{"compound": "an O vacancy near the interface of amorphous Al2O3 on amorphous InGa3Zn2O8", "system": "0.3 Å into the amorphous InGa3Zn2O8 from interface 1", "method": "DFT-HSE06", "remark": "one site in one model; a metastable level; the glass itself may hold the carrier; this method missed its lab check", "thermodynamic transition level ε(+1/0) relative to the valence band maximum of amorphous InGa3Zn2O8 [eV]": 2.14}
{"compound": "interstitial hydrogen near the interface between amorphous HfO2 and the underlying amorphous InGa3Zn2O8", "system": "d = 0.9 Å from interface 1 into a-InGa3Zn2O8, bonding: 1 O (q = +1), 1 O (q = -1)", "method": "TASK", "remark": "one site in one model; one charge is only metastable; the glass itself may hold the carrier; includes a wider rearrangement of the stack; the H stays a proton, with its electrons on the stack's own atoms; the same calculation in HSE06 missed its lab check", "thermodynamic transition level ε(+1/-1) relative to the valence band maximum of amorphous InGa3Zn2O8 [eV]": 3.23}